DFT results

At the r2SCAN+rVV10 level, the removal of one surface atom as SiF2(g) on Si(100)-(2×1), with one Br on each dimer atom, after replacing 6.8 Br per nm² by F (1.18 nm² cell) (remark: not checked against measurements; an upper bound) shows an E_removal (easiest site found, any ligands from the surface) of 4.92 eV. According to HSE06//r2SCAN+rVV10, the removal of one surface atom as GaH3(g) on H-covered GaAs(110) at a coverage of 5.9 H atoms/nm², starting from the clean surface (surface unit cell of 1.35 nm²) (remark: not checked against measurements; an upper bound) has an E_removal (easiest site found, any ligands from the surface) of 3.62 eV. At the rev-vdW-DF2//r2SCAN+rVV10 level, the removal of one surface atom as GeH3(g) on Ge(111), with one H on each top Ge atom, after adsorbing 3.2 H per nm² (1.25 nm² cell) (remark: not checked against measurements; a rebuilt layer, which a real surface needn't reach; an upper bound) shows an E_removal (easiest site found, any ligands from the surface) of 2.41 eV.